DFT results

Crystal	Case	Functional	Remark	Stable charge state throughout the Si band gap [e]
a Si dangling bond (backed by three O) with B in place of the Si near the interface of nitrided SiO2 on Si(001)	5.9 Å into the amorphous SiO2 from interface 1	r2SCAN	one site in one model; shallow levels aren't counted	0.00
near-interface Ga_Si in the Si4O5N2/Si(001) system	1.6 Å from interface 2 in a-Si4O5N2, coordinated by 1 N and 3 O	TASK	one site in one model; shallow levels aren't counted	-1
interstitial O near the interfaces of the Si(001)/SiO2/HfO2 stack	1.9 Å into the amorphous HfO2 from interface 2, the first interface of SiO2 with HfO2, bonded to 2 Hf + 1 O at charge 0, bonded to 3 Hf at charge -2	HSE06	one site in one model; shallow levels aren't counted	-2
Si on Hf's site near the interface of HfO2 on Si(001)	HfO2/Si(001) interface 1 (upper Si face), 3.1 Å into the a-HfO2, site coordinated by 6 O	HSE06	one site in one model; shallow levels aren't counted	0.00